* C-type Y$_2$O$_3$, F$_{O}$ defect, charge 0, spin 1/2, about C1 symmetry, nucleus: Y with 5 O at 2.21 to 2.37 Å and 1 F at 2.60 Å, with the most spin: hybrid DFT (HSE06) (remark: this charge is never the stable one) Voronoi spin population of the atom 0.228 electrons, atomic s spin population ρ$_s$ (PAW sphere) 0.015 electrons, p contribution to the site's PAW-sphere spin magnetisation 0.027 electrons, integrated d spin density inside the atomic PAW sphere 0.119 electrons, atomic f spin population ρ$_f$ (PAW sphere) 0.004 electrons
* Al-Sc compound Al$_3$Sc (Pm$\bar{3}$m), vacancy-mediated migration of La, Al-site substitutional–vacancy pair, vacancy also on the Al site: RPBE on r2SCAN geometries (remark: not checked against measurements) solute–vacancy binding enthalpy at 0 K (positive when the pair is bound) 1.32 eV
* β-Si$_3$N$_4$(0001) slab covered with 6.0 F/nm² and 6.0 NH/nm², etch step (*N)2(*NH)SiF + HF(g) + H2O(g) → (*N)2SiF2···*NH2 + H2O(g) (HF adding across the Si-N back bond (to *NH), with H2O as the proton's relay), periodic slab with a lateral area of 1.50 nm²: HSE06-D3(BJ)//r2SCAN+rVV10 with a CCSD(T) cluster correction (remark: not checked against measurements) E$_{coads}$ (both molecules before reaction, negative when bound) -0.82 eV, net energy change from isolated reactants to isolated products 0.34 eV, reaction energy from separated reactants to adsorbed products 0.11 eV, energy required to desorb the volatile reaction product 0.23 eV
* unsupported 6-cation-layer HfO$_2$ (001) slab cleaved from the antipolar Pbca phase, orientation given for a 10.0 × 5.2 × 5.0 Å bulk cell, each surface carrying 5 adsorbed H$_2$O per 52 Å²: one-shot HSE06 on r2SCAN+rVV10 orbitals and geometries (remark: the same calculation in r2SCAN+rVV10 missed its lab check) surface energy (mean of both faces, relative to the crystal and free H2O at 0 K) -0.15 J/m², binding energy per adsorbed H$_2$O relative to the pristine film (negative for favorable binding) -1.235 eV
* model 2 of the a-SiO$_2$/a-InGaZnO$_4$ interface with a nearby O vacancy and added F, 6.4 Å deep in a-InGaZnO$_4$, measured from interface 2: DFT (r2SCAN) (remark: one site in one model; shallow levels aren't counted) thermodynamically stable charge state for all Fermi levels in the gap of amorphous InGaZnO$_4$ 1 e
* reaction Ru(PhEt)* → Ru(cyclo[C(CHCH3)CHCHCHCHCH])* + H* on Ru(10-11), PhEt: ethylbenzene: optB88-vdW//rev-vdW-DF2 (remark: this method puts whole depositions too far uphill) reaction energy at infinite separation of the adsorbed species -0.62 eV
* bare W(110) surface, reaction Hf(MeCp)2Me(OMe) → C14H19HfO* + H* (by C-H scission; Hf(MeCp)2Me(OMe) = methoxo(methyl)bis(methylcyclopentadienyl)hafnium) at a full inhibitor layer of aniline (bound by aniline → C6H6N* + ½ H2; 2.0 per nm²), 1.48 nm² surface unit cell, gas-phase pressure of 10 Pa: transition-state theory on optB88-vdW//r2SCAN+rVV10 (remark: not checked against measurements; with estimated vibrations) Arrhenius activation energy of the reaction from the adsorbed state at 250 °C 0.61 eV, log10 of the rate constant from the adsorbed state in s⁻¹ at 250 °C 4.8, log10 of the rate constant of the reverse reaction in s⁻¹ at 250 °C 7.1, log10 of the fraction of impinging molecules that react at 250 °C -3.5
* 4H-SiC, Ni$_{Si}$ defect, hexagonal Si site, spin moment 2 μB in charge state 0 and 3 μB in charge state -1: DFT (r2SCAN) (remark: such values missed their lab check) emission FWHM at 0 K for electron capture in charge state 0 0.35 eV, emission linewidth at 0 K for hole capture by the -1 charge state 0.31 eV
* InGaZnO4 (P2/m), Mg on Zn's site next to interstitial O, Ga and Zn ordered in rows, charge +1, spin 1/2, about Cs symmetry, nucleus: In with 6 O at 2.08 to 2.24 Å, 2.23 Å from the atom with the most spin, mean of 2 alike: r2SCAN on HSE06 geometries quadrupolar coupling constant C$_Q$ of ¹¹⁵In 186 MHz, Voronoi spin population of the atom -0.002 electrons
* AlN (aluminum nitride), H$_{i}$ defect, spin state with total moment 1 μB for defect charge 0 and 0 μB for defect charge -1: hybrid DFT (HSE06) (remark: one charge is never the lowest (negative U); such values missed their lab check) Franck–Condon relaxation energy in charge state 0 after a vertical transition from charge state -1 1.19 eV, electron–phonon coupling strength (Huang–Rhys factor) in charge state 0, from the geometry of charge state -1 18, effective phonon energy at charge 0, 0/-1 configuration coordinate 61 meV, Franck–Condon relaxation energy in charge state -1 after a vertical transition from charge state 0 1.42 eV, electron–phonon coupling strength (Huang–Rhys factor) in charge state -1, from the geometry of charge state 0 19, effective phonon energy at charge -1, 0/-1 configuration coordinate 70 meV
* B2 AlRu: TASK (remark: not checked against measurements) G/A (ballistic) across (001) 1.27 ×10¹⁵ S/m², G/A (ballistic) across (110) 1.37 ×10¹⁵ S/m², G/A (ballistic) across (111) 1.39 ×10¹⁵ S/m², ⟨G/A⟩ in the ballistic limit, averaged over all plane normals 1.35 ×10¹⁵ S/m²
* amorphous Al2O3 with 7.2 OH per nm², band of the bend of OH bonded to two Al (the 6th highest in wavenumber of 6 such; one mode per cell), 1.1 nm² cell: DFT-PBEsol (remark: not checked against measurements; one small patch, and a learned potential made the glass; rough, from few k-points) in-plane infrared intensity I$_x$ + I$_y$ per cell 170 km/mol
* gaseous AlH3(OMe2), name: (dimethyl ether)trihydridoaluminium: CCSD(T)//ωB97X-D3(BJ) (remark: not checked against measurements; the ion is at best metastable) anion VDE (anion is a weakly bound complex of fragments) 1.16 eV
* clean Ru(0001) vs. methylated amorphous SiO$_2$ as a proxy for SiOCH, with Si-CH$_3$ and OH densities of 2.8 and 1.4 nm⁻², initial uptake of bis(ethylcyclopentadienyl)ruthenium after the inhibitor diethyl disulfide (100 Pa; a full layer wherever it stays), P$_{prec}$ = 10 Pa: transition-state theory on rev-vdW-DF2//r2SCAN+rVV10 (no better than guessing on published processes) (remark: this method missed its lab check on sticking probabilities; first steps on ideal surfaces, not a film's selectivity; one patch of a glass that a learned potential made; the limits are for a further step that takes 1 s or no time; the slab may have a lower form; this approach missed its lab check on selectivity; uptake on Ru(0001) is rough; uptake on SiOCH may be too high) lower bound on log10(r$_{uptake}$ on Ru(0001) / r$_{uptake}$ on SiOCH) at 150 °C 10.9, upper bound on log10 of the uptake-rate ratio, Ru(0001) to SiOCH, at 150 °C 13.8
* loss of one Cl atom from adsorbed SiHCl$_2$ to the Rh(111) surface, leaving SiHCl* and Cl*: harmonic transition-state theory on RPBE//rev-vdW-DF2 log10 k$_f$(200 °C) in s⁻¹ 11.8, log10 k$_f$(300 °C) in s⁻¹ 11.9, log10 k$_f$(400 °C) in s⁻¹ 12.0, 300 °C reverse rate constant per site at unit coverages, log10(k/s⁻¹) 7.6
* wurtzite AlN co-doped with Mg (16.7% of cation sites) and Ta (8.33% of cation sites), (0001) growth plane, +2% biaxial strain, disorder represented by a single quasi-random Al$_{36}$Mg$_8$Ta$_4$N$_{48}$ supercell: r2SCAN+rVV10 (remark: the same calculation in HSE06 missed its lab check) computed energy gap (counting any defect levels) 2.51 eV
* bare W(110) surface relative to amorphous SiO$_2$ with 4.1 OH nm⁻², initial uptake of (cyclopentadienyl)tris(dimethylamido)hafnium after the inhibitor 3-hexyne (100 Pa; a layer with a one-molecule gap in each cell wherever it stays), P$_{prec}$ = 10 Pa: transition-state theory on rev-vdW-DF2//r2SCAN+rVV10 (no better than guessing on published processes) (remark: this method missed its lab check on sticking probabilities; first steps on ideal surfaces, not a film's selectivity; one patch of a glass that a learned potential made; the slab has a lower form; this approach missed its lab check on selectivity; uptake on W(110) is rough) log10 of the uptake rate ratio of W(110) to SiO$_2$ at 150 °C -11.0, log10 of the uptake rate ratio of W(110) to SiO$_2$ at 250 °C -11.0, log10 of the uptake rate ratio of W(110) to SiO$_2$ at 350 °C -10.9
* In-Ga-Zn oxide (amorphous, 1:3:6 metal atomic ratio), 11 O atoms (those within 4 Å of the defect) at interstitial H (charge -1; as H on metal; nearest metals Ga at 1.6 Å, Ga at 2.3 Å, Zn at 2.6 Å, Zn at 3.1 Å and Zn at 3.3 Å): DFT (r2SCAN) (remark: not checked against measurements; a learned potential made the glass; usually not the lowest form at this charge; without the cell's charged background, about 0.2 eV higher per unit of positive charge) initial-state contribution to the mean oxygen 1s binding-energy shift from the same atoms in the absence of the defect -0.10 eV
* two-atom system of uncharged Cl and Hg in free space, for the lowest-energy unrestricted determinant found: scalar-relativistic r2SCAN ⟨S²⟩ value at R = 2.2 Å 0.76
* Ru-Al compound Ru$_2$Al$_3$ (I4/mmm), V$_{Ru}$ defect: RPBE + transition-state theory with r2SCAN vibrations (remark: the same calculation in r2SCAN missed its lab check on diffusion in compounds; uses lower magnetic states in which it wasn't relaxed) log₁₀(D$_d$ / cm² s⁻¹) of the defect itself at 300 °C, perpendicular to the c axis -22.6
* Si, Mo$_{Si}$ defect, charge 0, spin 1, about Td symmetry, nucleus: Si with 4 Si at 2.35 to 2.36 Å, 3.89 Å from the atom with the most spin, mean of 12 alike: PBEsol on HSE06 geometries (remark: the isotropic part lacks core polarization) isotropic hyperfine constant a(²⁹Si) -17.4 MHz, anisotropic HF interaction constant b for ²⁹Si (defined by A∥ = a + 2b) -1.12 MHz
* reaction of adsorbed AlH(CH$_3$)$_2$Cl with adsorbed TiCl$_3$ to give adsorbed Al(CH$_3$)$_2$Cl and adsorbed TiHCl$_3$ on Al-terminated γ-TiAl(110): rev-vdW-DF2 (remark: this method missed its lab check; a bond is so stretched that an adsorbate may be little more than its pieces; the barrier may be far too high, as the path may not begin at the reactant's lowest pose; the path may not begin at the reactant's pose; no saddle, as the path falls straight to the products) forward barrier on the proposed reaction coordinate, measured from the reactants adsorbed apart from each other 0.50 eV
* elementary step CH$_3$Cl* → CH$_3$* + Cl* on the Si-terminated (210) surface of HfSi (cell with b < c < a): RPBE//rev-vdW-DF2 E$_{TS}$ − E$_{IS}$, with the adsorbed reactant as initial state 0.83 eV, TS energy vs. gas-phase reactant 0.59 eV
* C (Fd$\bar{3}$m), CTB on (111), 2% biaxial compressive strain in the plane, periodic repeat of 35 Å: TASK on r2SCAN geometries (remark: not checked against measurements) computed band gap of the perfect crystal 4.353 eV